Q: What does RPBE on rescaled r2SCAN geometries give for brittle cleavage along a (111) sheet of Co solutes occupying Al lattice sites in Al (aluminum) [Fm-3m] (Co coverage 3.63 atoms nm⁻² or 1 per 4 primitive 1×1 cells, no net cell charge, cleavage through a 2.30 Å interlayer gap) (remark: not checked against measurements; may be of another magnetic state)?
A: The change in the rigid work of separation per Co atom (from the pure crystal's) is 0.58 eV, the peak traction (in rigid separation, estimated at r2SCAN's peak opening) is 13.5 GPa and the relative change in the peak traction (from the pure crystal's, estimated at r2SCAN's peak opening) is 24.7 %.